## Mg2HgZnS4 (space group R3m), R3m ordering, 30% unlike pairs
PET-OMat-S (machine-learned potential) results
energy difference ΔE with respect to the R3m arrangement having 20% dissimilar-atom pairs: 0.009 meV/atom